formula	symmetry	system	theory	quadrupole coupling eQVzz/h of ⁶⁷Zn [MHz]	net spin on the atom (in its Voronoi cell) [electrons]
wurtzite ZnO	P6$_{3}$mc	gallium–nitrogen defect pair (Ga$_{Zn}$–N$_{O}$), charge +1, spin 1/2, about Cs symmetry, nucleus: Zn with 3 O at 1.93 to 1.94 Å and 1 N at 2.15 Å, 2.15 Å from the atom with the most spin	PBEsol on HSE06 geometries	27.2	0.052